Computed values

[rev-vdW-DF2] Sb substituting for one Si atom 2.1 Å beneath the Ru/Si-terminated (110) surface of CsCl-type RuSi: height of Sb above the clean surface's top atoms = -2.06 Å, displacement of Sb from the lattice site = 0.05 Å, distance from Sb to the nearest Ru = 2.54 Å, distance from Sb to the nearest Si = 2.98 Å, Bader charge of Sb = 0.71 e, largest displacement of a host atom = 0.18 Å
[harmonic transition-state theory on r²SCAN+rVV10//rev-vdW-DF2] reaction Ta((CH3)3CN)(N(CH3)2)3* → Ta((CH3)3CN)(CH3NCH2)(N(CH3)2)2* + H* on Al-terminated Al3Ta(110) (remark: the same calculation in rev-vdW-DF2 missed its lab check on barriers; the barrier may be too low, as DFT didn't follow the whole path): log10 of the forward rate constant in s⁻¹ (200 °C) = -0.5, log10 of the forward rate constant in s⁻¹ (300 °C) = 1.8, log10 of the forward rate constant in s⁻¹ (400 °C) = 3.4, log10 of the backward rate constant in s⁻¹ (300 °C, per site at unit coverages) = 1.7, log10 of the reaction probability per collision from the gas (300 °C) = 0.0